Compound; Space group; Case; Method; Result
MgNb2Si2; P4/mbm; -; DFT-PBEsol; "DOS within ~0.2 eV of EF 0.688 states/eV per atom; arithmetic mean of the Voigt and Reuss shear moduli 92.25 GPa; aggregate Young's modulus Y (VRH) 230.8 GPa; elastic constant C11 232.1 GPa; elastic constant C12 117.2 GPa; elastic constant C13 104.1 GPa"
Lu2Mn3NiSn4; C222; -; DFT-PBEsol; "DOS within ~0.2 eV of EF 0.894 states/eV per atom; spin polarisation near the Fermi level -21.71 %; highest spin magnetic moment among all atomic sites 2.930 μB"
D022 TaPd3; I4/mmm; +3% biaxial strain in the (001) plane; WC; "DOS within ~0.2 eV of EF 0.398 states/eV per atom; mean Fermi speed 4.939 10⁵ m/s; energy difference ΔE with respect to the unstrained lattice 25.08 meV/atom; average in-plane stress (σxx + σyy)/2 (tensile > 0) 8.227 GPa"
Nb6PdTa; I4/mmm; -; AM05; DOS within ~0.2 eV of EF 0.809 states/eV per atom
ZrSe2; R-3m; on the lattice of ZrS2; optB88-vdW; DOS within ~0.2 eV of EF 0.123 states/eV per atom
AuNiTe; F-43m; at the lattice parameters of NiCuTe; DFT-PBEsol; "DOS within ~0.2 eV of EF 0.395 states/eV per atom; mean Fermi speed 7.825 10⁵ m/s; highest spin magnetic moment among all atomic sites 0.000 μB"
ZnNbPt2; P4/mmm; on the lattice of MgNbPt2; LAK; DOS within ~0.2 eV of EF 0.400 states/eV per atom
La2Cu2In; Immm; -; DFT-PBEsol; "DOS within ~0.2 eV of EF 0.817 states/eV per atom; arithmetic mean of the Voigt and Reuss shear moduli 20.35 GPa; aggregate Young's modulus Y (VRH) 55.38 GPa; polycrystalline Poisson's ratio ν (Hill average) 0.360; polycrystalline longitudinal elastic wave velocity vl 3.512 km s⁻¹; S-wave velocity of the polycrystalline material 1.641 km s⁻¹"
AuPdPtTi; I-4m2; -; DFT (LDA); "DOS within ~0.2 eV of EF 0.408 states/eV per atom; mean Fermi speed 4.638 10⁵ m/s"
CSi7; Amm2; shear strain of +1.12% between the [100] and [001] directions; DFT-r2SCAN; "DOS within ~0.2 eV of EF 0.061 states/eV per atom; energy difference ΔE with respect to the unstrained lattice 0.589 meV/atom; σ_shear 0.949 GPa"
SiTiV; P4/nmm; at the lattice parameters of ZrTiSi; DFT-PBEsol; "DOS within ~0.2 eV of EF 1.159 states/eV per atom; free-carrier plasma energy averaged over all directions 3.282 eV; basal-plane Drude plasma energy ħω_p 3.659 eV; unscreened plasma frequency along c 2.354 eV; direction-averaged ρλ 12.65 10⁻¹⁶ Ω m²; (ρλ)_ab 10.64 10⁻¹⁶ Ω m²"
Au2HfMg; Fm-3m; at the lattice parameters of MgHfPd2; r2SCAN+rVV10; "DOS within ~0.2 eV of EF 0.429 states/eV per atom; mean Fermi speed 7.130 10⁵ m/s"
hexagonal GePd2; -; biaxial ε∥ = +3%, (0001) plane; r2SCAN+SOC; "DOS within ~0.2 eV of EF 0.239 states/eV per atom; energy difference ΔE with respect to the unstrained lattice 8.366 meV/atom; average in-plane stress (σxx + σyy)/2 (tensile > 0) 2.194 GPa"
GePt2; I4/mmm; -; DFT-PBEsol; "DOS within ~0.2 eV of EF 0.268 states/eV per atom; mean Fermi speed 10.36 10⁵ m/s; arithmetic mean of the Voigt and Reuss shear moduli 54.88 GPa; aggregate Young's modulus Y (VRH) 151.1 GPa; elastic constant C11 265.0 GPa; elastic constant C12 211.3 GPa"
BiSn2Sr; P4/mmm; -; DFT-HSE06; "DOS within ~0.2 eV of EF 0.519 states/eV per atom; arithmetic mean of the Voigt and Reuss shear moduli 17.57 GPa; aggregate Young's modulus Y (VRH) 46.39 GPa; elastic constant C11 59.81 GPa; elastic constant C12 35.84 GPa; elastic constant C13 33.95 GPa"
Au3LiY4; P4/mmm; biaxial ε∥ = +1.2%, (001) plane; DFT-HSE06; "DOS within ~0.2 eV of EF 0.486 states/eV per atom; energy difference ΔE with respect to the unstrained lattice 3.044 meV/atom; average in-plane stress (σxx + σyy)/2 (tensile > 0) 1.605 GPa"
Ag2CuSiSSe3; Cm; on the lattice of Ag2CdSiSSe3; DFT (LDA); DOS within ~0.2 eV of EF 0.741 states/eV per atom
SiTe; Fm-3m; -; DFT (LDA); "DOS within ~0.2 eV of EF 0.234 states/eV per atom; mean Fermi speed 6.851 10⁵ m/s; energy relative to the Cmc21 phase 119.6 meV/atom"
Au2LaP2Sr; P-3m1; -3.6% uniaxial deformation along [11-20], cell otherwise fixed; r2SCAN+rVV10+SOC; "DOS within ~0.2 eV of EF 0.326 states/eV per atom; energy difference ΔE with respect to the unstrained lattice 17.41 meV/atom; σ_uniaxial (tensile > 0) -7.250 GPa"
zirconium disilicide; Cmcm; -; DFT-HSE06; DOS within ~0.2 eV of EF 0.208 states/eV per atom
Ge2HfRu2; I4/mmm; at the lattice parameters of Co2HfGe2; HSE12s; DOS within ~0.2 eV of EF 0.442 states/eV per atom
ordered W0.5Mo0.5Pt2; P4/mmm; ε_[001] = +2.4%, uniaxial; PBEsol+SOC; DOS within ~0.2 eV of EF 0.670 states/eV per atom
AlNi2Zr; P63/mmc; -; DFT-PBEsol; "DOS within ~0.2 eV of EF 0.706 states/eV per atom; arithmetic mean of the Voigt and Reuss shear moduli 67.49 GPa; aggregate Young's modulus Y (VRH) 177.9 GPa; elastic constant C11 260.5 GPa; elastic constant C12 122.5 GPa; elastic constant C13 111.5 GPa"
tetragonal N3Nb4; -; -; DFT-HSE06; DOS within ~0.2 eV of EF 0.291 states/eV per atom
ordered ScZn2Al0.5Ga1.5; C222; -; r2SCAN+SOC; DOS within ~0.2 eV of EF 0.232 states/eV per atom
CGeSn2; P63mc; -3.6% equibiaxial strain in (10-10), other strain components zero; LDA+SOC; DOS within ~0.2 eV of EF 0.178 states/eV per atom
HfTaGa; Ima2; -; r2SCAN-L; DOS within ~0.2 eV of EF 0.380 states/eV per atom
LaYGa2; Amm2; -; DFT (LDA); "DOS within ~0.2 eV of EF 0.790 states/eV per atom; mean Fermi speed 2.487 10⁵ m/s"
AlIr2Mg2; Immm; -; DFT-r2SCAN; "DOS within ~0.2 eV of EF 0.374 states/eV per atom; free-carrier plasma energy averaged over all directions 4.435 eV; direction-averaged ρλ 16.96 10⁻¹⁶ Ω m²"
C15 NbCo2; Fd-3m; +3% uniaxial strain along [111]; DFT (LDA); "DOS within ~0.2 eV of EF 1.556 states/eV per atom; energy difference ΔE with respect to the unstrained lattice 11.95 meV/atom; σ_uniaxial (tensile > 0) 10.30 GPa"
MoNb2Zn; P4/mmm; -; DFT-r2SCAN; DOS within ~0.2 eV of EF 0.460 states/eV per atom
C4NbTa2Ti; Pmm2; -; DFT-r2SCAN; DOS within ~0.2 eV of EF 0.325 states/eV per atom